Simulation summary

perovskite PbTiO3 with 6 Zr for Ti in 8 formula units (one quasi-random cell, stress-free, space group Cc, pseudocubic axes a ≤ b ≤ c) was studied in PBEsol on r2SCAN+rVV10 geometries (remark: not checked against measurements), where its average BEC of Pb along a equals 3.58 e, its mean Born charge of lead in the b direction equals 3.58 e, its mean lead Born dynamical charge along c equals 3.45 e, its average BEC of Zr along a equals 5.93 e, its mean Born charge of zirconium in the b direction equals 5.93 e and its mean zirconium Born dynamical charge along c equals 5.87 e.